K6Cl5I (space group Cmmm) by PBEsol -> direction-averaged hole mass mh (harmonic mean) 1.449 m₀
CrMoO6, 2D form, biaxially strained in plane by -0.5% by LDA+U -> direction-averaged hole mass mh (harmonic mean) 1.028 m₀, strain-induced change in total energy 0.592 meV atom⁻¹, average in-plane stress σ2D (+ tensile, − compressive) -0.721 N/m